Calculated properties

Calculations on Cd2ZnAu6Mg3Ba3 (C2) with DFT (r2SCAN) yield a formation energy per atom of -0.61 eV per atom.
Calculations on ordered Sr0.25Ca0.75Mg (P4/mmm) with LAK yield a formation energy per atom of -0.05 eV per atom.
Calculations on RhRu3Zr4 (Amm2) with DFT (PBEsol) yield a formation energy per atom of -0.57 eV per atom.
With hybrid DFT (HSE06), we obtain for Ga4PBi3 (P-43m) (remark: doubtful: it includes the strain energy of another functional's geometry) a formation energy per atom of -0.08 eV per atom.
With r2SCAN+D4, we obtain for Hg2AgBSe4 (I-4) (remark: doubtful: it includes the strain energy of another functional's geometry) a formation energy per atom of -0.17 eV per atom.
Calculations on NiAs-type NbS with r2SCAN+D3(BJ)-ATM yield a formation energy per atom of -1.17 eV per atom.
Calculations on Pt5Zn (P4/mmm) with vdW-DF-cx (remark: doubtful: it includes the strain energy of another functional's geometry) yield a formation energy per atom of -0.18 eV per atom.
Calculations on CdHg6SeS6 (Imm2) with hybrid DFT (HSE06) yield a formation energy per atom of -0.33 eV per atom.
Calculations on Pt7ZnCu (P312) with DFT (LDA) (remark: doubtful: it includes the strain energy of another functional's geometry) yield a formation energy per atom of -0.17 eV per atom.
With SevenNet-l3i5 (machine-learned potential), we obtain for Ga2InN2As (P3m1) a formation energy per atom of -0.07 eV per atom.
Calculations on Sn2In3PtSr3 (P-62m) with DFT (LDA) (remark: doubtful: it includes the strain energy of another functional's geometry) yield a formation energy per atom of -0.65 eV per atom.
Calculations on B4As3P (P63mc) with hybrid DFT (HSE06) yield a formation energy per atom of -0.20 eV per atom.
With r2SCAN+rVV10, we obtain for AlRuNbMg (F-43m) (remark: doubtful: it includes the strain energy of another functional's geometry) a formation energy per atom of -0.37 eV per atom.
Calculations on Ir2Lu5 (C2/c) with vdW-DF2 (remark: doubtful: it includes the strain energy of another functional's geometry) yield a formation energy per atom of -0.75 eV per atom.
Calculations on Sr2LaLuF10 (C2) with AM05 (remark: doubtful: it includes the strain energy of another functional's geometry) yield a formation energy per atom of -4.05 eV per atom.
With PET-OMat-S (machine-learned potential), we obtain for CdAg2GeTe2S2 (C2) a formation energy per atom of -0.24 eV per atom.